compound & symmetry & system & functional & remark & result \\
\hline
2L H-MoTe$_2$ (parallel, AbA BcB) & - & under a vertical pressure of 8 GPa, sites lettered from the bottom, anions in capitals & r2SCAN+rVV10 & not checked against measurements & van der Waals gap (distance between facing atomic planes) 2.917 Å; dipole potential step (upper vacuum relative to lower vacuum) -134.0 mV; interlayer shear mode (SM) frequency for rigid layers 29.9 cm-1; rigid-layer breathing mode frequency 48.6 cm-1; valence band splitting at the K point (top two bands) 172 meV; change in average atomic-site electrostatic potential from the bottom layer to the top layer -127.6 mV \\
Rh(211) with adsorbed BH$_2$Cl & - & - & RPBE//rev-vdW-DF2 & the same calculation in rev-vdW-DF2 missed its lab check on binding energies & harmonic free energy of adsorption at 10 Pa and 200 °C -0.39 eV; harmonic free energy of adsorption at 10 Pa and 300 °C -0.13 eV; harmonic free energy of adsorption at 10 Pa and 400 °C 0.12 eV \\
β-Si$_3$N$_4$(0001) with 6.0 NH$_2$/nm² and 6.0 NH/nm² & - & band of the scissor of NH2 bonded to Mo (one mode per cell) at the reacting site after the step N-MoCl4* + NH3 → N-MoCl3(NH2)* + HCl (earlier: MoCl5 binds at N-H and loses Cl as HCl; one surface proton had also moved), 1.5 nm² cell & r2SCAN+rVV10 & such values missed their lab check in r2SCAN+rVV10; the product may have lower forms & harmonic normal-mode frequency 1514 cm-1; harmonic wavenumber with deuterium substituted for hydrogen 1131 cm-1 \\
InH$_2$⁻ + AsH$_3$ channel of dissociative attachment to InH$_2$(AsH$_3$) in the gas phase & - & - & PBE0-D3(BJ)//ωB97X-D3(BJ) & not checked against measurements & thermochemical reaction threshold ΔE(0 K) -1.02 eV \\
a-InGaO (In:Ga = 2:1) & - & In atom (neighbours O at 2.07, 2.08, 2.14, 2.28 and 2.29 Å; nearest metal In at 3.04 Å; 2.19 Å from the defect) at an O vacancy (charge +1; the missing O was bonded to 4 In; nearest metals In at 2.1 Å, In at 2.2 Å, In at 2.4 Å, In at 2.5 Å and Ga at 3.4 Å) & r²SCAN & not checked against measurements; a learned potential made the glass; it may ionize in a larger cell; this method's Ga and In couplings were 30 to 70% too small in two measured radicals; the isotropic part lacks core polarization; this form is never the stable one in HSE06 & isotropic ¹¹⁵In HFCC 677 MHz; ¹¹⁵In hyperfine interaction along the principal axis of weakest coupling 657 MHz; principal ¹¹⁵In hyperfine coupling constant of intermediate magnitude 659 MHz; largest-magnitude principal value of the ¹¹⁵In hyperfine tensor 714 MHz \\
V_O defect in the interface region of a-Al$_2$O$_3$ on a-InGa$_3$Zn$_2$O$_8$ & - & 2.6 Å into the amorphous InGa3Zn2O8 from interface 1 & HSE06 & one site in one model; the glass itself may hold the carrier; includes a wider rearrangement of the stack; a lower structure may be missing; this method missed its lab check & defect level (+2/0) above E$_V$ of a-InGa$_3$Zn$_2$O$_8$ 2.64 eV \\
a stack of amorphous Al2O3 between W(110) electrodes with 6.2 more O per nm² & - & interface 2 & LAK & one small model of the interface; the same calculation in HSE06 failed its lab check & E$_{CBM}$(oxide) − E$_F$ 1.25 eV \\
the aqueous cleavage of the Si-O bond of Si(OH)3-OAs(OH)2 (a cluster model of arsenic-doped oxide) by HF & - & 3 further explicit waters, etchant at 1 mol/L, associative path & ωB97M-V/SMD//B3LYP-D4 & this method missed its lab check & relative Gibbs energy of the pre-reactive complex (25 °C, separated reactants as zero) 18.9 kJ/mol; free energy of the Si–F bond-forming transition state TS1 relative to the isolated reactants at 25 °C 48.5 kJ/mol; ΔG of the adduct intermediate with respect to the separate reactants at 25 °C 35.5 kJ/mol; G(TS2) − G(separated reactants) for Si–O bond breaking with H transfer at 25 °C 39.2 kJ/mol; ΔG(separated reactants → product complex) at 25 °C -2.2 kJ/mol \\
a-InGaO (In:Ga = 3:1) & - & O atom (bonded to 4 In at 2.14 to 2.35 Å), defect-free, quenched sample 1 & LAK on r2SCAN geometries & such values missed their lab check; a learned potential made the glass & nuclear quadrupole coupling constant C_Q of ¹⁷O -1.94 MHz \\
the reaction cyclo[C(CHCH)CHCHCHCH]* → cyclo[C(CHC)CHCHCHCH]* + H* on Al-terminated RuAl(100) & - & - & rev-vdW-DF2 & - & breaking C-H bond distance at the TS 1.82 Å; magnitude of the TS imaginary frequency with the slab atoms held fixed 702 cm-1; net atomic Bader charges summed over the adsorbate in the transition state -2.83 e; ZPE(TS) − ZPE(reactant state) -0.17 eV \\
amorphous In-Ga-Zn-O (In:Ga:Zn = 5:1:6) & - & O atom (neighbours Zn at 2.03 Å (which has 4 O), In at 2.14 Å (3 O), In at 2.17 Å (5 O), In at 2.21 Å (6 O); 3.26 Å from the defect) at an O vacancy holding one H (charge 0; as H on metal; the missing O was bonded to 2 In and 2 Zn; nearest metals In at 2.0 Å, Zn at 2.0 Å, In at 2.2 Å, Zn at 2.7 Å and Ga at 3.6 Å) & r²SCAN & not checked against measurements; a learned potential made the glass; this form is never the stable one in HSE06 & ¹⁷O isotropic hyperfine coupling constant -43.6 MHz; ¹⁷O hyperfine tensor eigenvalue closest to zero -34.8 MHz; intermediate-magnitude principal value of the ¹⁷O hyperfine tensor -34.9 MHz; ¹⁷O hyperfine tensor eigenvalue of greatest magnitude -61.1 MHz \\
monoclinic zirconium dioxide & - & hydrogen interstitial adjacent to the hydrogen interstitial (H$_{\mathrm{i}}$–H$_{\mathrm{i}}$), charge 0 & r²SCAN & such values missed their lab check, which had only other elements & initial-state chemical shift of the zirconium 3d binding energy for one atom 4.3 Å from the centre of the defect, referenced to the perfect lattice -0.10 eV \\
tetragonal perovskite PTO & - & chlorine at the oxygen position (ClO), on the 1b site with 1 Ti neighbours at a mean 1.76 Å, with chemical potentials relative to the elements of 0 eV for Cl and 0 eV for O & r2SCAN with HSE06 band edges & not checked against measurements & defect formation energy of the +1 charge state for E$_F$ at the valence band edge 0.30 eV; energy of defect formation with the Fermi level at the gap centre 1.83 eV \\
InSb (indium(III) antimonide) & F$\bar{4}$3m & intrinsic stacking fault (ISF) on (111), under 3% compressive strain along the plane's normal, counting the work against that constant stress & r²SCAN & not checked against measurements & fault energy per unit area 43.8 mJ/m² \\
Au$_2$Nb & P6/mmm & - & r²SCAN & not checked against measurements; the lattice has imaginary phonons at 295 K in one or more functionals & ballistic-limit conductance per cross-sectional area, current crossing the (0001) plane 0.611 ×10¹⁵ S/m²; ballistic-limit conductance per cross-sectional area, current crossing the (10$\bar{1}$0) plane 0.260 ×10¹⁵ S/m²; ballistic-limit conductance per cross-sectional area, current crossing the (11$\bar{2}$0) plane 0.265 ×10¹⁵ S/m²; ballistic-limit conductance per cross-sectional area, current crossing the (10$\bar{1}$1) plane 0.554 ×10¹⁵ S/m²; ballistic conductance per area, mean over all planes 0.431 ×10¹⁵ S/m² \\
AlHf & Cmcm & 0.2 at.% excess Al & RPBE + transition-state theory with r2SCAN vibrations & the same calculation in r2SCAN missed its lab check on diffusion in compounds; a lower path may exist & E$_a$ of the net-transport (non-tracer) diffusivity of Hf along a at 300 °C 3.62 eV; log10 D_Hf (cm²/s) at 100 °C, ∥ a, net transport, not tracer -51.7; log10 D_Hf (cm²/s) at 300 °C, ∥ a, net transport, not tracer -34.9; log10 D_Hf (cm²/s) at 400 °C, ∥ a, net transport, not tracer -30.1 \\
AlCl3 adsorbed on 4H-SiC(0001), with one H on each top Si atom & - & coverage 1.02 per nm², intact & CCSD(T)-corrected RPA+rSE//r2SCAN+rVV10 & not checked against measurements; counts from the monomer, though the vapour can be largely dimers & adsorption energy, negative when adsorption is favourable -0.39 eV \\
breakdown of CH3CH2C(O)CCHCHC already adsorbed on cobalt (0001) into CH3CH2CO* and CCHCHC* & - & - & rev-vdW-DF2 & not checked against measurements & reaction energy at infinite separation of the adsorbed species 0.24 eV \\
gaseous ZrH2Cl2 & - & name: dichlorodihydridozirconium & ωB97M-V//ωB97X-D3(BJ) & not checked against measurements & first vertical ionization energy 11.26 eV; ionization energy (adiabatic, cation rearranged) 8.42 eV; EA_vert 1.10 eV; adiabatic electron affinity 1.45 eV; VDE (anion) 1.71 eV \\
ligand-exchange pathway from SiH(CH$_3$)$_3$ + AlH$_3$ to SiH$_2$(CH$_3$)$_2$ + AlH$_2$(CH$_3$) in the gas phase & - & - & ωB97M-V//ωB97X-D3(BJ) & - & Eckart transmission coefficient for the highest-energy transition state at 100 °C 1.1; Eckart transmission coefficient for the highest-energy transition state at 200 °C 1; Eckart transmission coefficient for the highest-energy transition state at 300 °C 1; Eckart transmission coefficient for the highest-energy transition state at 400 °C 1 \\
clean Ru(0001) & - & surface Ru atom (bonded to 9 Ru, and to Ru of the adsorbate; level with the adsorbate-free surface's top heavy atom) beside intact adsorbed RuO4, coverage 0.99 per nm² & RPBE ΔSCF on r2SCAN+rVV10 geometries & its lab check passed, but had no case like this; partly dissociated, with a bond stretched by over 18%; at best metastable, as a reacted form is lower & E$_B$(Ru 3d5/2) (E$_F$ = 0, calibrated to one experimental line) 279.66 eV; Ru 3d5/2 relative binding energy (substrate line set to zero) -0.34 eV \\
NiAl (nickel monoaluminide) & Pm$\bar{3}$m & in compression along [100], other stresses relaxed & PBEsol & - & compressive true stress σ$_{true}$ at 0.8% compressive strain 0.92 GPa; compressive true stress σ$_{true}$ at 2% compressive strain 2.44 GPa; compressive true stress σ$_{true}$ at 4% compressive strain 5.53 GPa; compressive true stress σ$_{true}$ at 6% compressive strain 9.33 GPa; compressive true stress σ$_{true}$ at 8% compressive strain 14.0 GPa; compressive true stress σ$_{true}$ at 10% compressive strain 19.6 GPa \\
gas-phase reaction Rh(MeCp)(C2H4)2 + NH3 → Rh(NH2)(C2H4)2 + MeCpH & - & - & CCSD(T)//PBE0-D3(BJ) & not checked against measurements & ΔH$_{rxn}$ at 298 K 219.3 kJ/mol \\
monoclinic (P21/c) Hf0.5Zr0.5O2 & - & clamped to the polar phase's (111) plane at +2% biaxial strain, in its own lowest orientation, one quasi-random Hf16Zr16O64 cell & LDA & not checked against measurements & relative energy (polar Pca2_1 film = 0) -17.0 meV per formula unit \\